{"formula": "pyrargyrite (Ag3SbS3)", "xc": "r²SCAN", "hole effective mass in the ab plane [m₀]": 0.44, "hole effective mass along the c axis [m₀]": 0.94}
{"formula": "Pd2InGa2", "sg": "P-3m1", "xc": "r²SCAN", "stiffness matrix element C11 [GPa]": 148, "stiffness matrix element C12 [GPa]": 70.5, "stiffness matrix element C13 [GPa]": 79.7, "stiffness matrix element C33 [GPa]": 233, "stiffness matrix element C44 [GPa]": 22.7, "stiffness matrix element C14 [GPa]": 0.1}